{"compound": "Ru₇SSi₈", "space_group": "P1", "system": "long dopant–dopant distance", "method": "DFT-LDA", "theoretical gap between the highest occupied and lowest unoccupied levels [eV]": 0.000}
{"compound": "SnZn₂AuSr", "space_group": "I4mm", "system": "germanium substituting for tin (GeSn), Ge doping level: 20%", "method": "DFT-LDA", "N(E) within ~0.4 eV of EF [states/eV per atom]": 0.359}
{"compound": "HfSbS₄", "space_group": "C2/m", "system": "2D form, 2L", "method": "HSE06+D3(BJ)", "N(E) within ~0.2 eV of EF [states/eV per atom]": 0.272}
{"compound": "Cu2Zn3", "space_group": "Fdd2", "system": "(100) surface, 8.7 Å film", "method": "optB88-vdW", "surface energy per unit area [J/m²]": 1.29}
{"compound": "(112̄0)-oriented HfCaO₃ surface", "space_group": "R3̄", "system": "11.0 Å thick film", "method": "HSE06 hybrid DFT", "CBM depth below vacuum [eV]": 1.73}
{"compound": "InPd₂RhSc₄", "space_group": "R3̄m", "system": "zinc substituting for palladium (ZnPd), 1 in every 8 substituted", "method": "r2SCAN meta-GGA", "length of lattice vector a [Å]": 4.733, "unit-cell parameter c [Å]": 23.13, "average distance from the dopant site to its 14 nearest neighbors [Å]": 3.096, "relative change in mean atomic volume [%]": 0.140}
{"compound": "stannite-type SnZnAg₂S₄", "system": "titanium substituting for tin (TiSn), 1 in every 4 substituted", "method": "DFT (PBEsol)", "substitution energy [eV]": -2.27}
{"compound": "hexagonal GaYO₃", "space_group": "P6₃cm", "system": "cadmium substituting for gallium (CdGa), 1 in every 6 substituted", "method": "DFT (PBEsol)", "cell spin magnetic moment [μB]": 1, "highest spin magnetic moment among all atomic sites [μB]": 0.166}